Computed values

Within PBE+D3(BJ), InSbSeTe2 [R3m] (-4.5% biaxial strain in the (0001) plane) is found to have an energy relative to the unstrained cell of 30.35 meV/atom and a mean in-plane stress, positive in tension of -3.942 GPa.

Sn2SSe [Amm2, orthorhombic] (-3% biaxial strain in the (001) plane, other dimensions held) was studied in LDA, where its energy relative to the unstrained cell equals 21.15 meV/atom and its mean in-plane stress, positive in tension equals -4.974 GPa.